Compound; Symmetry; System; Theory; Result
Mg2Ga2S5; P-3m1; sheet, 2 layers; HISS; IP 6.48 eV
Pd3Te; I-4; -; rev-vdW-DF2; density of states within about 0.4 eV of the Fermi energy 0.444 states/eV per atom
half-Heusler TiPtGe; -; point defect Mo_Ge, 25% Mo substitution; r²SCAN; "lattice parameter a 6.009 Å; ⟨d⟩ from the doped site to its 4 NNs 2.592 Å; per-atom volume change ΔV/V_0 3.172 %"
niobium tungsten vanadium sulfide NbWV2S8; No. 25; point defect v_S[0] (next to 1 V and 2 W), periodic cell with 24 atoms; PBEsol+DMFT; "largest persistent d-electron local moment in the paramagnet 0.756 Bohr magnetons; max. d-shell μ_inst 1.915 Bohr magnetons"
Ca2Ir2GaAl; C2/c; -; PBEsol; formation energy per atom -0.57 eV atom⁻¹
intermetallic La4Ga2Al; No. 166; -; SevenNet-l3i5 (machine-learned potential); volume per atom 30.5 Å³/atom
intermetallic Pd2InGa; No. 194; point defect Sn_In, 1-in-8 replacement; HSE06; density of states within about 0.4 eV of the Fermi energy 0.235 states/eV per atom
intermetallic YPtSn; No. 157; -; PBEsol; density of states within about 0.4 eV of the Fermi energy 0.352 states/eV per atom
InGa7Te2Se6; P3m1; -; r2SCAN+D3(BJ); "lattice parameter a 3.862 Å; c-axis length 32.93 Å"
Sc4As2SbSe; No. 10; -; PET-MAD-S 1.6 (machine-learned potential); volume per atom 21.8 Å³/atom
Ti6CON; No. 102; -; HSE12s; density of states within about 0.4 eV of the Fermi energy 0.366 states/eV per atom
zirconium nickel silicide ZrNiSi; No. 44; -; r²SCAN; formation energy per atom -0.89 eV atom⁻¹
CdZn5S3Se3; No. 8; -; r2SCAN+D4; "calculated widest DOS gap near the Fermi level E_F 2.006 eV; calculated electronic gap between occupied and empty levels 2.006 eV"
intermetallic Nb6Ag3Hg; No. 38; -; HSE06; calculated E_gap 0.00 eV
TaMo6; I4/mmm; -; r²SCAN; "lattice parameter a 3.167 Å; c-axis length 22.25 Å; density 11.26 g/cm³; avg. NN distance r_NN 2.723 Å; minimum interatomic distance 2.712 Å"
yttrium cobalt antimonide YCoSb2; No. 129; (1 0 0) surface plane, thickness t = 8.5 Å; PBEsol; γ_surf 1.06 J/m²
ZnPo; F-43m; (110) surface, 15.5 Å film; HISS; calculated E_gap 1.41 eV
niobium nickel selenide NbNi3Se4; No. 215; point defect Pt_Ni, 1-in-12 replacement; r2SCAN+rVV10; energy of substitution 0.44 eV
intermetallic MoPd9Ag2; No. 123; point defect In_Ag, 1-in-4 replacement; HSE06; energy of substitution -2.27 eV
intermetallic MgLa2Zn (1 1 0); No. 225; thickness t = 10.7 Å; HSE06; calculated E_gap 0.00 eV
titanium chromium nitride Ti2CrN3; No. 12; point defect Bi_Ti (site 2 of 3), 25% Bi substitution; r²SCAN; "density of states within about 0.4 eV of the Fermi energy 0.252 states/eV per atom; spin polarization near the Fermi level 43.63 %; total spin moment per cell 5.721 Bohr magnetons; maximum atom-resolved spin moment 2.508 Bohr magnetons"
intermetallic HfRhNiZn (1 0 0); No. 119; thickness t = 4.0 Å; HSE06; workfunction 4.08 eV
Mg2PdNi; P4/mmm; -; HSE06; density of states within about 0.4 eV of the Fermi energy 0.275 states/eV per atom
La2Ni2O5; C2/c; -; r²SCAN; maximum atom-resolved spin moment 1.591 Bohr magnetons